compound  symmetry  system  theory  remark  calculated band gap [eV]  observed
HfNbO4  P2_12_12, orthorhombic  -  hybrid DFT (HSE06)  -  0.0  -
Ge$_{3}$S$_{2}$Se  P2/m, #10  -  hybrid DFT (HSE06)  doubtful: the step to a band edge, which was taken from another method's bands, may not hold here  0.0  -
MnCoPt3Ni3  P-4m2  -2.25% biaxial strain in the (001) plane  DFT (r2SCAN)  -  0.0  -
Zr$_{3}$CN  R3c, #161  -  DFT (PBEsol)  -  0.0  -
CoPt3Si4  Pm  -  optB88-vdW  -  0.0  -
SnTiBa$_{2}$O$_{6}$  Amm2, #38  -  HSEsol  -  3.8  -
KBiF6  P42/mcm  at 8 GPa  GLLB-SC  -  6.0  -
AlNb$_{6}$Sb  Pm-3, #200  uniaxial strain ∥ [111]: +1.5%  SCAN  -  0.0  -
SnSi$_{2}$Ge$_{3}$  Cm, #8  -  DFT (PBEsol)  -  0.0  -
ordered Sn$_{0.25}$Ge$_{0.75}$O$_{2}$  Cmmm, #65  -  DFT (PBE)  -  1.2  -
Ti4GeSi7  C2  -3.6% uniaxial strain along [010]  DFT (PBEsol)  -  0.0  -
WC-type niobium(III) nitride  -  ε$_{biax}$ = -1.6% in the (0001) plane  DFT (PBE)  -  0.0  unstrained NbN (phase not stated): band gap = 0 eV (a metal, no gap)